First-principles data

CuTi₂Sb₃ (P-4m2) ([100], [001] shear strain component = +5.4%) was studied in PBEsol+DMFT, where its long-time d-shell moment in the paramagnet (maximum over sites) equals 0.239 μB, its highest instantaneous on-site magnetic moment of the d electrons equals 1.665 μB and its mass enhancement factor equals 1.207.

KInCl₃ (R-3) was studied in DFT-PBEsol, where its electron effective mass equals 0.54 m₀.

Within DFT (LDA), fluorotribromomethane (CBr₃F) (Pnma) (P = 6 GPa) is found to have a harmonic mean of the directional hole effective masses of 1.108 m₀.

Within r²SCAN+D3(BJ), C₁₃H₁₇I₂N₅O₂Pt (P-1) is found to have a V/N of 12 Å³ per atom.